Task: estimate the HSE06 on r2SCAN geometries result for an In atom (bonded to 6 O; 2.85 Å from the defect) at interstitial H (charge +1; as a hydroxyl; nearest metals Ga at 2.4 Å, In at 2.5 Å, In at 2.8 Å, In at 2.9 Å and In at 3.0 Å) in amorphous InGaZnO_x (In/Ga/Zn molar ratio 3/2/1) (remark: such values missed their lab check, which had only other elements; a learned potential made the glass).
Answer: quadrupole coupling C_Q of ¹¹⁵In 205 MHz

Q: What does PBEsol on HSE06 geometries give for the La_Hf-Y_Hf associate in ferroelectric orthorhombic HfO2 (charge -1, spin 1/2, about C1 symmetry, nucleus: Hf with 7 O at 2.04 to 2.25 Å, 4.07 Å from the atom with the most spin) (remark: this charge is never the stable one; the electron may be partly the host's own; the isotropic part lacks core polarization)?
A: The isotropic ¹⁷⁷Hf hyperfine coupling a is 8.96 MHz and the axial ¹⁷⁷Hf hyperfine coupling b (A∥ = a + 2b) is 4.90 MHz.

Task: estimate the r2SCAN result for an O atom (bonded to 2 Ga and 1 Zn; 3.94 Å from the defect) at an O vacancy holding one H (charge -1; as H on metal; the missing O was bonded to 1 Ga and 3 Zn; nearest metals Ga at 1.8 Å, Zn at 1.9 Å, Zn at 2.5 Å, Zn at 2.9 Å and Zn at 3.3 Å) in amorphous In-Ga-Zn oxide (In:Ga:Zn = 2:1:3) (remark: such values missed their lab check; a learned potential made the glass; it may ionize in a larger cell; metals trap two of the electrons, and in HSE06 such forms are almost never as stable as charge +1).
Answer: quadrupole coupling C_Q of ¹⁷O 4.66 MHz and field-gradient asymmetry η 0.55

Q: What does r2SCAN give for diffusion of the Si vacancy along the coincidence interface of B20 CoSi(001) with O-terminated α-quartz SiO2(0001) (commensurate 8:7 interface supercell, rotated 0°, SiO2 strained 2.9%/1.8%) (remark: this method missed its lab check; an idealized interface; the host has moments that may be an artifact; not relaxed in its magnetic state; r2SCAN probably overstates its magnetism; the interface was relaxed in a higher electronic state)?
A: The migration barrier (along [100]) is 1.79 eV, the migration barrier (along [010]) is 1.98 eV, the migration barrier in the easiest direction minus the bulk's is 0.72 eV and the migration barrier in the easiest direction minus the bulk's, plus the segregation energy is -0.64 eV.

Q: What does RPBE//rev-vdW-DF2 give for *SiH3N(C(CH3)(NCH3))(CH3) → *Me-amd + *SiH3 over Co(0001) (Me-amd: N,N'-dimethylacetamidinate) (remark: it probably has a faster way to split; only an estimate, as no saddle converged; a reactant or product has no intact minimum)?
A: The energy of the transition state relative to the gas-phase reactant is 0.44 eV.

Q: What does ωB97X-D3(BJ) give for the ligand redistribution MoI4(g) + SiH(CH3)3(g) → MoHI3(g) + SiI(CH3)3(g)?
A: The Mo-H distance (new bond in the first product) is 1.65 Å, the Mo-H Mayer bond order (new bond in the first product) is 0.97, the Hirshfeld charge on the Mo in the first product is 0.36 e, the Si-I distance (new bond in the second product) is 2.45 Å, the Si-I Mayer bond order (new bond in the second product) is 1.06 and the Hirshfeld charge on the Si in the second product is 0.35 e.

Q: What does HISS give for interstitial H close to the interface of Al2O3 on the In-terminated (001) surface of InP (0.3 Å into the InP from interface 2, the lower cation-terminated (001) face of InP against Al2O3, bonded to 1 O at charge +1, bonded to 1 O at charge -1) (remark: one site in one model; includes a wider rearrangement of the stack; the H stays a proton, with its electrons on the stack's own atoms; not converged with the cell's size; the same calculation in HSE06 missed its lab check)?
A: The effective correlation energy U (charge 0) is 0.02 eV.

Q: What does HISS give for O vacancy in the vicinity of the a-HfO2/a-La2O3 interface (5.2 Å from interface 2 in a-HfO2, coordinated by 3 Hf) (remark: one site in one model; not converged with the cell's size; the same calculation in HSE06 missed its lab check)?
A: The effective correlation energy U (charge -1) is 0.24 eV.

Q: What does r2SCAN ΔSCF on r2SCAN+rVV10 geometries give for a surface Al atom (bonded to 9 Al, and to Ti of the adsorbate; 0.1 Å above the adsorbate-free surface's top heavy atom; one of 2 alike) beside intact adsorbed Ti(NMe2)4 on bare Al(111) surface (coverage 0.91 × 10¹⁴ cm⁻²) (remark: its lab check passed, but had no case like this; partly dissociated, with a bond stretched by over 18%)?
A: The core-level Al 2p3/2 binding energy (from the Fermi level, calibrated to one measured line) is 72.43 eV, the core-level Al 2p3/2 binding-energy shift (relative to the substrate's own line) is -0.22 eV, the initial-state part of the Al 2p3/2 shift (relative to the substrate's own line) is -0.18 eV and the final-state (screening) part of the Al 2p3/2 shift (relative to the substrate's own line) is -0.04 eV.

Task: estimate the PBEsol on r2SCAN geometries result for substitutional boron on an tungsten site in a-W50Si20N30 (avg. over sites) (remark: not checked against measurements; a learned potential made the glass; some hops don't start from their lowest state; the glass settled further at some sites; sites were chosen for an easy hop of the host's atom).
Answer: barrier to hop into a neighbouring W vacancy 1.60 eV

Task: estimate the HISS result for an OH-treated C dangling bond (Si3 back-bonded) near the SiO2/4H-SiC interface on the polar faces (0.9 Å into the 4H-SiC from its (000-1) carbon-face interface with SiO2 (interface 2)) (remark: one site in one model; the site was built around H, so may be tight; a lower structure may be missing; its depth differs with its charge; not checked against measurements).
Answer: passivation reaction energy (negative if exothermic) exchanging atoms with O2 molecules and H2 molecules (Fermi level at mid-gap of 4H-SiC) -2.44 eV and passivation reaction energy (negative if exothermic) from H2O, releasing 1/2 H2 (Fermi level at mid-gap of 4H-SiC) 0.32 eV

Q: What does HSE06 on r2SCAN geometries give for a Ga atom (bonded to 4 O; to 5 O without the defect; 2.27 Å from the defect) at an O vacancy holding one H (charge +1; as H on metal; the missing O was bonded to 3 Ga; nearest metals Ga at 1.9 Å, Ga at 2.0 Å, Ga at 2.3 Å, Ga at 3.4 Å and Ga at 3.4 Å) in gallium zinc oxide (amorphous, 5 Ga per 1 Zn) (remark: such values missed their lab check; a learned potential made the glass; the sign means little, as η is near 1)?
A: The quadrupole coupling C_Q of ⁷¹Ga is -14.4 MHz.

Q: What does r2SCAN + transition-state theory with a kT/h prefactor give for near-interface O vacancy in HfO2/GaN(0001) (3.0 Å into the amorphous HfO2 from interface 1, the Ga face, (0001), of GaN against HfO2, total charge +1, reaction: H in the O vacancy → the vacancy + H on a nearby anion) (remark: one path at one site in one model; not checked against measurements)?
A: The log10 of the zero-point-corrected forward rate per second (at 125 °C) is -25.2 and the log10 of the zero-point-corrected forward rate per second (at 400 °C) is -9.4.

Q: What does r2SCAN+rVV10 give for wurtzite-type GaN with strontium substituted on 25% and silicon on 25% of the cation sites (unstressed, disorder represented by a single Ga24Sr12Si12N48 quasirandom cell)?
A: The mean Bader charge of Ga is 1.62 e, the mean Bader charge of Sr is 1.46 e, the mean Bader charge of Si is 3.09 e and the mean Bader charge of N is -1.95 e.

Task: estimate the HSE06 on r2SCAN geometries result for an O atom (bonded to 1 In and 2 Ga; 3.47 Å from the defect) at interstitial H (charge -1; as a hydroxyl; nearest metals In at 2.5 Å, Zn at 2.7 Å, Zn at 2.7 Å, In at 3.6 Å and Ga at 3.6 Å) in reduced-density amorphous InGaZnO4 (ρ = 4.75 g cm⁻³) (remark: such values missed their lab check; a learned potential made the glass; metals trap two of the electrons, and in HSE06 such forms are almost never as stable as charge +1).
Answer: quadrupole coupling C_Q of ¹⁷O 6.18 MHz

Task: estimate the PBEsol result for an NbOI2-type monolayer of NbOI2 (at +1% biaxial strain, uniform polarization reversal at fixed lattice) (remark: not checked against measurements).
Answer: switching barrier 9.14 meV per 8-atom cell

Task: estimate the ωB97X-D3(BJ) result for the gas-phase protolysis ReF6 + CH3OH → Re(CH3O)F5 + HF.
Answer: Re-F distance (reacting bond in the first reactant) 1.82 Å, Re-F Mayer bond order (reacting bond in the first reactant) 1.07, Hirshfeld charge on the Re in the first reactant 0.92 e, H-O distance (reacting bond in the second reactant) 0.96 Å and H-O Mayer bond order (reacting bond in the second reactant) 0.98

Task: estimate the rev-vdW-DF2 result for TiCpCl adsorbed on Si/Ti-terminated C54-TiSi2(131) (axes a < b < c).
Answer: net Bader charge on the adsorbate 0.12 e, work function change on adsorption (one adsorbate per 1.11 nm²) -0.35 eV and highest harmonic wavenumber of the adsorbate 3154 cm-1

Task: estimate the ωB97M-V//ωB97X-D3(BJ) result for gaseous MnCp(CO)(SMe2) (name: carbonyl(cyclopentadienyl)(dimethyl sulfide)manganese).
Answer: ground-state spin multiplicity 3

Task: estimate the DD-RSH-CAM result for a vanadium-for-gallium substitution in GaAl3P4 (P-43m, No. 215) (alloy with ordered site occupancies) (remark: less sure for a partly filled d or f shell; this method missed its lab check).
Answer: transition level above valence band (0/-1) 1.84 eV and transition level below conduction band (0/-1) 0.62 eV

Q: What does r2SCAN give for beryllium impurity atoms dissolved in TiC (Fm-3m, No. 225) (chemical-potential range limited by precipitation of the pure elements or by vacancies forming spontaneously, without other compounds as competing phases) (remark: this method missed its lab check)?
A: The equilibrium activation energy of diffusion by C vacancies, from its most stable site (Ti-rich) is 1.97 eV and the equilibrium activation energy of diffusion by C vacancies, from its most stable site (C-rich) is 3.48 eV.

Task: estimate the PBEsol on rescaled r2SCAN geometries result for a free-standing 0.59 nm diameter [2-1-10] nanowire of NbSi2 (P6222) (9 atoms per repeat, as Nb3Si6) (remark: partly reconstructed from the ideal cut; functionals differ widely on its moments).
Answer: largest atomic magnetic moment 0.00 μB

Q: What does r2SCAN+rVV10 give for GaAs(110) + 4.4 F/nm² (adsorbed on the bare surface) (cell area 1.35 nm²) (remark: a rebuilt layer, which a real surface needn't reach; from a provisional projection)?
A: The mean F-Ga ICOHP (added F bonded to 2 Ga) is -4.32 eV and the mean F-Ga bond order ICOBI (added F bonded to 2 Ga) is 0.41.

Task: estimate the ωB97M-V/C-PCM//B3LYP-D4 result for aqueous Ga-N scission with H3PO4 as the etching species (Ga(NH2)2(NH3)-NHGa(NH2)2(NH3) cluster for GaN) (3 added explicit waters, c(etchant) = 1 mol/L, via initial addition of the new group to the metal) (remark: this method missed its lab check; the metal has fewer neighbors than in many solids, so may react far more easily than its film; the metal may hold too few waters; ωB97M-V's barriers on metals are below measured ones; forms with a further bridge, which can be much lower, were left out).
Answer: Gibbs energy barrier at 25 °C (largest rise from the reactants or any minimum reached first) 38.7 kJ/mol and log10 of the Eyring rate per bond in s⁻¹ (25 °C, 1 mol/L of etchant) 6.0

Q: What does r2SCAN+rVV10 give for (100)-oriented t-Hf0.5Zr0.5O2 (P42/nmc) between two ruthenium (0001) electrodes shorted together (8 cation planes thick, ordered alloy, clamped to the polar phase's lattice, pseudocubic indices, fourfold axis in the plane along the polar phase's long axis, hcp Ru strained to fit the film, abrupt single-domain model, at the wider of its two interfaces) (remark: not checked against measurements; the electrode is strained by up to 5.9%; the film reconstructed here)?
A: The areal density of contacts from the film's O to the electrode's Ru is 11.4 per nm², the shortest length of contacts from the film's O to the electrode's Ru is 1.99 Å, the mean length of contacts from the film's O to the electrode's Ru is 2.12 Å, the areal density of contacts from the film's Zr to the electrode's Ru is 13.9 per nm², the shortest length of contacts from the film's Zr to the electrode's Ru is 2.79 Å and the mean length of contacts from the film's Zr to the electrode's Ru is 3.31 Å.

Task: estimate the rev-vdW-DF2 result for the reaction Ni(iPr-amd)2* → Ni(iPr-amd)* + iPr-amd* on Al/Ni-terminated NiAl(110) precovered with 12.2 Al per nm² (1.64 nm² cell, iPr-amd: N,N'-diisopropylacetamidinate) (remark: this method missed its lab check on clean surfaces' barriers; the saddle has no imaginary mode on a rigid slab; the surface itself rearranges; the clean surface was searched harder than the layer; it binds differently on the clean surface).
Answer: energy of the transition state less that on the clean surface, both relative to the gas -1.38 eV

Q: What does rev-vdW-DF2 give for an ordered monolayer of the amine C18H39N (R-NH2 → RNH2*, R = octadecyl) on bare MgO(100) surface (coverage 4.55 molecules nm⁻², 2 per surface cell) (remark: this kind of calculation missed its lab check; such tilts were far too large)?
A: The mean tilt of the tails from the surface normal is 39 degrees.

Task: estimate the r2SCAN on HSE06 geometries result for the point defect Co_Hf in HfZrO4 (Pc, No. 7) (polar orthorhombic phase, Hf and Zr in alternate (001) planes, charge -2, spin 3/2, about C1 symmetry, nucleus: O with 1 Zr at 2.05 Å, 1 Hf at 2.07 Å and 1 Co at 2.08 Å, 2.08 Å from the atom with the most spin) (remark: in a test radical the isotropic part was over 25% off the all-electron value).
Answer: isotropic ¹⁷O hyperfine coupling a -13.2 MHz and axial ¹⁷O hyperfine coupling b (A∥ = a + 2b) -2.46 MHz

Q: What does r2SCAN+rVV10 with PBEsol's Born charges and ε∞ give for perovskite BaZrO3 with 1 Bi for Ba and 1 Li for Ba in 8 formula units (lowest arrangement found, stress-free, space group P4mm, pseudocubic axes a ≤ b ≤ c, single domain at 0 K and fixed strain) (remark: not checked against measurements; the cell is polar, so this may be a frozen ferroelectric's response)?
A: The permittivity between fields of ±1 MV/cm (along b) is 34.2, the polarization induced by 1 MV/cm (along b) is 2.94 μC/cm² and the energy density stored at 1 MV/cm (along b) is 1.47 J/cm³.

Q: What does harmonic transition-state theory on r2SCAN+rVV10//rev-vdW-DF2 give for the transfer of one hydrogen atom from CH3CH(CH3)OH* to the surface, leaving CH3C(CH3)OH*, on Ru(0001) initially covered with 1.9 Cp rings/nm² (A = 1.59 nm²) (remark: the same calculation in rev-vdW-DF2 missed its lab check on clean surfaces' barriers; any barrier to entering the layer is left out; may be too fast, as any rise to the separated fragments isn't counted)?
A: The log10 of the reaction probability per collision from the gas (300 °C, if the layer doesn't block it) is -4.2.

Q: What does r2SCAN-D4/SMD//B3LYP-D4 give for the aqueous cleavage of the Si-C bond of Si(CH3)(OH)2-CH3 (a cluster model of a low-k organosilicate) by F⁻ (3 further explicit waters, etchant at 1 mol/L, associative path) (remark: this method missed its lab check)?
A: The Gibbs energy of the reactant complex relative to the separated reactants (25 °C) is 15.1 kJ/mol, the Gibbs energy of the first transition state relative to the separated reactants (Si-F forms, 25 °C) is 76.2 kJ/mol, the Gibbs energy of the intermediate relative to the separated reactants (adduct, 25 °C) is 60.7 kJ/mol, the Gibbs energy of the second transition state relative to the separated reactants (Si-C breaks and H transfer, 25 °C) is 154.6 kJ/mol and the Gibbs energy of the product complex relative to the separated reactants (25 °C) is -70.9 kJ/mol.

Q: What does r2SCAN give for an O atom (bonded to 2 In and 2 Ga; 3.96 Å from the defect) at an O vacancy holding two H (charge 0; as two H on metals; the missing O was bonded to 3 In and 1 Ga; nearest metals Ga at 2.1 Å, In at 2.2 Å, In at 2.2 Å, In at 2.3 Å and In at 3.6 Å) in indium gallium oxide (amorphous, 3 In per 1 Ga) (remark: such values missed their lab check; a learned potential made the glass)?
A: The quadrupole coupling C_Q of ¹⁷O is 0.91 MHz and the field-gradient asymmetry η is 0.05.